Computed values

GGA-PBE run on orthorhombic Au3Bi [Pmmn, no. 59], (100) surface plane, film 6.8 angstroms in thickness finished: work function = 4.45 eV
HSE06@PBE run on orthorhombic Tl2ClI [Amm2, no. 38], freestanding sheet, 3L (remark: doubtful) finished: ionization potential = 5.19 eV
GGA-PBE run on tetragonal Zr2Co2In [P4/mbm, no. 127], sodium-for-zirconium substitution, 12.5% Na doping finished: density of states within about 0.4 eV of the Fermi level = 1.052 states/eV per atom
HSE06@PBE run on zincblende GaAs, (110) surface plane, film 10.2 angstroms in thickness finished: electron affinity = 3.88 eV [experiment: electron affinity 4.07 eV (single crystal, (110) face, photoelectric threshold minus gap)]
PBE+D3(BJ) run on trigonal Se, antimony substitutional, 11.1% Sb doping finished: lattice constant a = 4.054 Å, lattice constant c = 5.159 Å, mean distance from the doped site to its 2 nearest neighbours = 2.669 Å, change in volume per atom = -0.235 %
PET-OMat-S+D3(BJ) (machine-learned potential) run on trigonal Cd3SSeTe [P3m1, no. 156], (11-20) surface plane, film 6.5 angstroms in thickness finished: surface energy = 0.43 J/m²
r²SCAN run on shandite Ni3Pb2S2, arsenic-for-lead substitution (8-fold site), sublattice concentration 1/8 finished: lattice constant a = 5.584 Å, lattice constant c = 13.55 Å, mean distance from the doped site to its 8 nearest neighbours = 2.722 Å, change in volume per atom = -1.880 %
GGA-PBEsol run on trigonal InGaAlAs3 [P3m1, no. 156], (11-20) surface plane, film 4.1 angstroms in thickness finished: mean distance to the nearest neighbour = 2.443 Å, distance between the film's outermost nuclei = 2.852 Å, shortest distance between two atoms = 2.404 Å
PBE+D3(BJ) run on hexagonal NbWS2Se2 [P-6m2, no. 187] finished: formation energy = -0.85 eV per atom
GGA-PBE run on tetragonal SnP, (100) surface plane, film 5.8 angstroms in thickness (remark: doubtful) finished: density of states within about 0.2 eV of the Fermi level = 0.715 states/eV per atom
GGA-PBEsol run on L10 PtFe [P4/mmm, no. 123], (110) surface plane, film 3.8 angstroms in thickness finished: net magnetic moment = 1.77 μB per atom
GGA-PBE run on orthorhombic In3PAsSb [Imm2, no. 44], (100) surface plane, film 4.4 angstroms in thickness finished: theoretical band gap = 0.96 eV